Simulation summary

compound	case	theory	result
gaseous ZrI2	name: zirconium diiodide	ωB97X-D3(BJ)	distance between the central Zr atom and a coordinating I atom 2.679 Å; I–Zr–I interatomic angle 154 deg
the gas-phase ligand exchange ZrCl4 + SiH2I2 → ZrCl3I + SiH2ClI	-	ωB97X-D3(BJ)	distance between the newly bonded Zr and I atoms in the first product 2.65 Å; Mayer bond order (MBO) of the newly formed Zr–I bond in the first product 1.19; Hirshfeld stockholder charge on the first product's zirconium atom 0.56 e; length of the newly formed Si–Cl bond in the second product 2.04 Å; Mayer bond order of the new Si-Cl bond in the second product 1.18; Hirshfeld partial charge q(Si) in the second product 0.30 e